{"formula": "AlInO3", "sg": "R3c, No. 161", "case": "(11-20) slab, 10.3 Å film", "xc": "PBEsol", "average nearest-neighbour interatomic distance [Å]": 1.913, "slab thickness between the outermost nuclei [Å]": 9.548, "minimum distance between any two atoms [Å]": 1.809}
{"formula": "GeHfSi3Ti", "sg": "C2, No. 5", "case": "(100) slab, 8.6 Å film", "xc": "PBEsol", "average nearest-neighbour interatomic distance [Å]": 2.550, "slab thickness between the outermost nuclei [Å]": 6.508, "minimum distance between any two atoms [Å]": 2.425}
{"formula": "CdClHgP", "sg": "R3m, No. 160", "case": "2D slab, 1 layer", "xc": "PBE+D3(BJ)", "average nearest-neighbour interatomic distance [Å]": 2.550, "out-of-plane distance between the outermost atoms [Å]": 3.762, "a-axis length [Å]": 4.305}
{"formula": "CaPd2Si2", "sg": "I4/mmm, No. 139", "case": "(100) slab, 4.2 Å film", "xc": "PBEsol", "average nearest-neighbour interatomic distance [Å]": 2.487, "slab thickness between the outermost nuclei [Å]": 2.250, "minimum distance between any two atoms [Å]": 2.376}
{"formula": "C2NbSi", "sg": "R3m, No. 160", "case": "(11-20) slab, 6.4 Å film", "xc": "PBEsol", "average nearest-neighbour interatomic distance [Å]": 1.887, "slab thickness between the outermost nuclei [Å]": 4.836, "minimum distance between any two atoms [Å]": 1.801}
{"formula": "NaLaO2", "sg": "I41/amd", "case": "(110) surface, 5.1 Å film", "xc": "PBE", "average nearest-neighbour interatomic distance [Å]": 2.266, "slab thickness between the outermost nuclei [Å]": 3.260, "minimum distance between any two atoms [Å]": 2.214}
{"formula": "ferroelectric lithium niobate", "sg": "R3c, No. 161", "case": "(11-20) slab, 5.1 Å film", "xc": "PBEsol", "average nearest-neighbour interatomic distance [Å]": 1.852, "slab thickness between the outermost nuclei [Å]": 4.716, "minimum distance between any two atoms [Å]": 1.784}
{"formula": "MnP-type palladium monosilicide", "case": "(001) slab, 9.2 Å film", "xc": "PBEsol", "average nearest-neighbour interatomic distance [Å]": 2.415, "slab thickness between the outermost nuclei [Å]": 8.003, "minimum distance between any two atoms [Å]": 2.395}
{"formula": "baddeleyite-type NOTa", "case": "(001) slab, 7.7 Å film", "xc": "r2SCAN", "average nearest-neighbour interatomic distance [Å]": 1.944, "slab thickness between the outermost nuclei [Å]": 7.297, "minimum distance between any two atoms [Å]": 1.905}
{"formula": "indium", "sg": "Im-3m, No. 229", "case": "(111) slab, 9.9 Å film", "xc": "PBE", "average nearest-neighbour interatomic distance [Å]": 3.156, "slab thickness between the outermost nuclei [Å]": 7.762, "minimum distance between any two atoms [Å]": 3.125}
{"formula": "SiTe3Zn", "sg": "R3m, No. 160", "case": "2D slab, 2 layers", "xc": "rev-vdW-DF2", "average nearest-neighbour interatomic distance [Å]": 2.732, "out-of-plane distance between the outermost atoms [Å]": 16.49, "average spacing between neighboring layers [Å]": 9.806}
{"formula": "rock-salt GeC", "sg": "Fm-3m", "case": "(001) surface, 4.3 Å film", "xc": "PBEsol", "average nearest-neighbour interatomic distance [Å]": 2.094, "slab thickness between the outermost nuclei [Å]": 2.113, "minimum distance between any two atoms [Å]": 2.094}
{"formula": "ordered Hf0.5Zr0.5O2", "sg": "I41/a, No. 88", "case": "(110) slab, 7.1 Å film", "xc": "PBEsol", "average nearest-neighbour interatomic distance [Å]": 2.008, "slab thickness between the outermost nuclei [Å]": 5.663, "minimum distance between any two atoms [Å]": 1.990}
{"formula": "AuCu3Sn4", "sg": "C2/m, No. 12", "case": "(010) slab, 6.3 Å film", "xc": "PBEsol", "average nearest-neighbour interatomic distance [Å]": 2.588, "slab thickness between the outermost nuclei [Å]": 4.307, "minimum distance between any two atoms [Å]": 2.473}
{"formula": "mercury selenide", "case": "(110)-oriented slab, about 9 Å thick, with Te for the outermost Se", "xc": "PBEsol", "average nearest-neighbour interatomic distance [Å]": 2.634, "out-of-plane distance between the outermost atoms [Å]": 7.432, "nearest-neighbour distance from a substitution site to the rest of the slab [Å]": 2.746}
{"formula": "LiCoPO4", "sg": "I-4", "case": "(100) surface, 11.9 Å film", "xc": "PBEsol", "average nearest-neighbour interatomic distance [Å]": 1.651, "slab thickness between the outermost nuclei [Å]": 11.22, "minimum distance between any two atoms [Å]": 1.534}
{"formula": "L11 PtCu", "sg": "R-3m", "case": "(11-20) surface, 6.8 Å film", "xc": "PBE", "average nearest-neighbour interatomic distance [Å]": 2.595, "slab thickness between the outermost nuclei [Å]": 5.263, "minimum distance between any two atoms [Å]": 2.578}
{"formula": "β-Y2Si2O7", "sg": "C2/m", "case": "(110) surface, 10.7 Å film", "xc": "PBEsol", "average nearest-neighbour interatomic distance [Å]": 1.738, "slab thickness between the outermost nuclei [Å]": 9.627, "minimum distance between any two atoms [Å]": 1.620}
{"formula": "tetragonal WSi2", "sg": "I4/mmm", "case": "(110) surface, 13.6 Å film", "xc": "PBEsol", "average nearest-neighbour interatomic distance [Å]": 2.542, "slab thickness between the outermost nuclei [Å]": 11.41, "minimum distance between any two atoms [Å]": 2.492}
{"formula": "MoP2Ti", "sg": "Imm2, No. 44", "case": "(010) slab, 5.0 Å film", "xc": "PBE", "average nearest-neighbour interatomic distance [Å]": 2.398, "slab thickness between the outermost nuclei [Å]": 3.333, "minimum distance between any two atoms [Å]": 2.331}
{"formula": "AlCNb2 MAX phase", "sg": "P63/mmc, No. 194", "case": "(10-10) slab, 8.1 Å film", "xc": "PBE", "average nearest-neighbour interatomic distance [Å]": 2.297, "slab thickness between the outermost nuclei [Å]": 6.945, "minimum distance between any two atoms [Å]": 2.137}
{"formula": "Ni3Pt2", "sg": "C2/m, No. 12", "case": "(001) slab, 4.2 Å film", "xc": "PBE", "average nearest-neighbour interatomic distance [Å]": 2.509, "slab thickness between the outermost nuclei [Å]": 2.921, "minimum distance between any two atoms [Å]": 2.508}
{"formula": "NiS", "sg": "Fm-3m", "case": "(001) surface, 9.3 Å film", "xc": "PBEsol", "average nearest-neighbour interatomic distance [Å]": 2.240, "slab thickness between the outermost nuclei [Å]": 7.344, "minimum distance between any two atoms [Å]": 2.212}
{"formula": "monoclinic GaInO3", "sg": "C2/m, No. 12", "case": "(001) slab, 5.9 Å film", "xc": "PBEsol", "average nearest-neighbour interatomic distance [Å]": 1.889, "slab thickness between the outermost nuclei [Å]": 4.900, "minimum distance between any two atoms [Å]": 1.809}
{"formula": "nickel monoboride", "sg": "Cmcm, No. 63", "case": "(100) slab, 5.8 Å film", "xc": "PBEsol", "average nearest-neighbour interatomic distance [Å]": 1.872, "slab thickness between the outermost nuclei [Å]": 4.504, "minimum distance between any two atoms [Å]": 1.580}
{"formula": "delafossite CoO2Pt", "case": "(11-20) slab, 8.4 Å film", "xc": "PBEsol", "average nearest-neighbour interatomic distance [Å]": 1.889, "slab thickness between the outermost nuclei [Å]": 6.998, "minimum distance between any two atoms [Å]": 1.837}
{"formula": "C2NbV", "sg": "P-6m2, No. 187", "case": "(11-20) slab, 6.1 Å film", "xc": "PBEsol", "average nearest-neighbour interatomic distance [Å]": 1.919, "slab thickness between the outermost nuclei [Å]": 4.623, "minimum distance between any two atoms [Å]": 1.498}
{"formula": "C3Ga2InTl3", "sg": "P-62m, No. 189", "case": "(10-10) slab, 21.4 Å film", "xc": "PBEsol", "average nearest-neighbour interatomic distance [Å]": 2.361, "slab thickness between the outermost nuclei [Å]": 21.45, "minimum distance between any two atoms [Å]": 1.921}
{"formula": "CoNiSi2", "case": "(010) film, about 12 Å thick (on the ordered crystal's own axes), with Ru for the outermost Co", "xc": "PBEsol", "average nearest-neighbour interatomic distance [Å]": 2.262, "out-of-plane distance between the outermost atoms [Å]": 10.91, "nearest-neighbour distance from a substitution site to the rest of the slab [Å]": 2.253}
{"formula": "NiRu3", "sg": "Pmmm, No. 47", "case": "(110) slab, 4.3 Å film", "xc": "PBEsol", "average nearest-neighbour interatomic distance [Å]": 2.497, "slab thickness between the outermost nuclei [Å]": 2.087, "minimum distance between any two atoms [Å]": 2.474}
{"formula": "tetragonal scheelite bismuth vanadate", "case": "(001) slab, 11.6 Å film", "xc": "PBEsol", "average nearest-neighbour interatomic distance [Å]": 1.818, "slab thickness between the outermost nuclei [Å]": 10.41, "minimum distance between any two atoms [Å]": 1.658}
{"formula": "BeFeNi2", "sg": "P4/mmm, No. 123", "case": "(110) slab, 3.6 Å film", "xc": "PBE", "average nearest-neighbour interatomic distance [Å]": 2.256, "slab thickness between the outermost nuclei [Å]": 1.760, "minimum distance between any two atoms [Å]": 2.189}